Simulation summary

- cubic La2O3 (Ia-3), Hf on La's site, on the 8a site with 6 O neighbours at a mean 2.45 Å: HSE (remark: spin-orbit coupling matters here, and is left out; a less sure level; may be too shallow; less sure for a partly filled d or f shell; r2SCAN misplaces the host's 4f levels; the host's gap may be too narrow; this method missed its lab check) (+1/0) CTL above the VBM 4.43 eV, (+1/0) CTL below the CBM 0.51 eV